compound	space group	system	method	remark	result
ordered Mg$_{0.5}$Zn$_{0.5}$O	P4/mmm	uniaxial strain ∥ [100]: -1%	LDA	-	softest optical mode frequency at q = 0 (negative if unstable) 192.0 1/cm; orientationally averaged electronic relative permittivity ε$_r$,∞ 4.133
Al1 Zn1	P$\bar{6}$m2	-	PET-MAD-S 1.6 (machine-learned potential)	-	softest optical mode frequency at q = 0 (negative if unstable) 90.01 1/cm
C2 Ga1 Sn1	R$\bar{3}$m	7.5 GPa	GGA-PBE	-	average DOS within approximately ±0.2 eV of the Fermi level 0.459 states/eV per atom; avg. Fermi velocity v$_F$ 6.316 10⁵ m/s
Bi1 Pd2 Sn1	P$\bar{6}$m2	-	GGA-PBE	-	density 10.21 g/cm^3; mean nearest-neighbor separation 2.807 angstrom; length of lattice vector a 4.184 angstrom; lattice parameter c 5.801 angstrom; average Sn-site bond length (6 nearest neighbors) 2.796 angstrom
Co2 Pt1 Si6	Immm	-	PET-OMat-S (machine-learned potential)	-	mean atomic volume 13.9 Å^3/atom
O6 Sn5 Zn1	Pmm2	-	PBE+D3(BJ)	-	calculated minimum direct energy gap 1.442 eV
CuSnO2	P4mm	+4.5% uniaxial strain along [001]	LDA	-	average DOS within approximately ±0.2 eV of the Fermi level 0.408 states/eV per atom; avg. Fermi velocity v$_F$ 3.391 10⁵ m/s
ordered Zn$_{0.5}$Hg$_{0.5}$S	P3m1	at the lattice parameters of CdHgS$_2$	GGA-PBE	-	single-crystal elastic constant C44 18.75 GPa; ν$_{VRH}$ 0.236; polycrystalline longitudinal elastic wave velocity v$_l$ 3.297 km s⁻¹; speed of sound (shear waves, polycrystal) 1.938 km s⁻¹; Debye temperature Θ$_D$ from the average sound velocity 214.4 K
Bi1 Se3	P4/mmm	at the lattice parameters of AuSe$_3$	PBE+D3(BJ)	doubtful	avg. Fermi velocity v$_F$ 11.47 10⁵ m/s
tetragonal ZrOS	P4/nmm	+2% biaxial strain in the (001) plane, other dimensions held	GGA-PBE	without LO-TO splitting	highest phonon wavenumber at q = 0 (without LO–TO splitting) 518 1/cm
ordered ZnCl$_{1.5}$Br$_{0.5}$	P$\bar{6}$m2	-	GGA-PBE	doubtful	direction-averaged hole mass m$_h$ (harmonic mean) 2.609 m_e
Ag1 Al2 Li1 Pd4	R$\bar{3}$m	-	GGA-PBEsol	-	average DOS within approximately ±0.2 eV of the Fermi level 0.391 states/eV per atom